Simulation summary

r2SCAN+rVV10 predicts that Si_1 on Al(110) has a nearest Al neighbor distance in the transition-state geometry of the most favorable hop of 2.42 Å, a hTS of the easiest hop (zero at the clean surface's outermost atom) of 1.16 Å, a Bader charge at the saddle point for the most favorable hop of -1.77 e and an absolute Hirshfeld spin moment of the adatom at the saddle point of the easiest hop of 0.00 μ_B.